compound; space group; functional; calculated excess of the smallest direct bandgap over the fundamental bandgap at the DD-RSH-CAM level [eV]
trigonal CaZnBeN2; No. 156; DD-RSH-CAM with spin-orbit coupling; 0.00
tetragonal Cd2SiO4; No. 121; DD-RSH-CAM with spin-orbit coupling; 0.71